DFT results

DFT (LDA) gives CeB6 in Pm-3m (uniaxial ε_[111] = +1%, ε⊥ = 0) a magnetic moment per atom of 0.10 μ_B/atom.

rSCAN gives NbP in I4_1md an average volume per atom of 16.1 Å3/atom.

rSCAN predicts that GaAl in R-3m (biaxially strained by -3% in the (0001) plane) has an electronic DOS in a window of about ±0.2 eV centered on the Fermi energy of 0.371 states/eV per atom.

revPBE+D3(BJ) predicts that cubic inverse perovskite Ca3GeO has a lowest optical phonon frequency at Γ (imaginary shown as negative) of 102.7 1/cm.

DFT (PBE) gives Ca4Ga2Mn2O11 in P4/mmm (remark: not the ground state) a calculated band-gap energy of 0.00 eV.

RPBE predicts that Zr2CSi in Pmc2_1 (using the Ti2CSi cell parameters) has an electronic DOS in a window of about ±0.2 eV centered on the Fermi energy of 0.151 states/eV per atom.

SevenNet-0 (machine-learned potential) predicts that LaAgO2 in P-6m2 has a formation energy from the elements of -2.02 eV per atom.

MACE-MPA-0 (machine-learned potential) predicts that Hg2STe in R-3m has a formation energy from the elements of 0.01 eV per atom.